Simulation summary

With HSE06 on r2SCAN geometries, we obtain for an O atom (bonded to 1 Ga and 2 Zn; 1.59 Å from the defect) at an O vacancy holding two H (charge +2; as one H on metal and a hydroxyl; the missing O was bonded to 2 Ga and 1 Zn; nearest metals Ga at 1.8 Å, Ga at 1.9 Å, Zn at 2.3 Å, Zn at 2.7 Å and Zn at 3.6 Å) in amorphous Ga-Zn oxide (Ga:Zn = 1:2) (remark: such values missed their lab check; a learned potential made the glass) a ¹⁷O C_Q of 3.62 MHz.
With r²SCAN, we obtain for an O atom (bonded to 1 Ga and 2 Zn; 3.48 Å from the defect) at an O vacancy holding one H (charge -1; as H on metal; the missing O was bonded to 2 Ga and 2 Zn; nearest metals Ga at 1.3 Å, Zn at 1.8 Å, Zn at 2.1 Å, Zn at 3.2 Å and Zn at 3.4 Å) in a-Ga-Zn-O (cation ratio Ga:Zn = 1:1) (remark: such values missed their lab check; a learned potential made the glass; metals trap two of the electrons, and in HSE06 such forms are almost never as stable as charge +1) a ¹⁷O C_Q of 4.31 MHz and an asymmetry ηQ of the quadrupole coupling tensor of 0.54.
Calculations on an O atom (bonded to 2 In and 2 Ga; to 3 In and 1 Ga without the defect; 2.94 Å from the defect) at interstitial H (charge -1; as a hydroxyl; nearest metals Zn at 2.2 Å, In at 2.4 Å, In at 2.6 Å, In at 2.7 Å and Ga at 3.0 Å) in amorphous phase of In-Ga-Zn-O with 3:1:2 cation stoichiometry with LAK on r2SCAN geometries (remark: such values missed their lab check; a learned potential made the glass; metals trap two of the electrons, and in HSE06 such forms are almost never as stable as charge +1) yield a ¹⁷O C_Q of 4.30 MHz.
Calculations on an O atom (of a hydroxyl; neighbours Ga at 1.92 Å (which has 4 O), Ga at 1.96 Å (4 O); H at 0.967 Å; 0.97 Å from the defect) at an O vacancy holding two H (charge +2; as one H on metal and a hydroxyl; the missing O was bonded to 2 In and 1 Ga; nearest metals Ga at 1.7 Å, In at 2.0 Å, In at 2.4 Å, Ga at 3.3 Å and Zn at 3.8 Å) in amorphous InGaZnO4 of low density (4.75 g/cm³) with r²SCAN (remark: such values missed their lab check; a learned potential made the glass) yield a ¹⁷O C_Q of 8.11 MHz and an asymmetry ηQ of the quadrupole coupling tensor of 0.67.